Calculated properties

According to r2SCAN+U and HSE06, BiCrAsO6 (C2) has a second-order elastic constant C46 of -41.9 GPa. At the r2SCAN+rVV10 and r2SCAN level, monoclinic HgBeTe2 (Cm) shows a second-order elastic constant C11 of 92.5 GPa, a second-order elastic constant C12 of 25.5 GPa, a second-order elastic constant C13 of 34.3 GPa, a second-order elastic constant C22 of 81.0 GPa, a second-order elastic constant C23 of 39.4 GPa and a second-order elastic constant C33 of 88.0 GPa.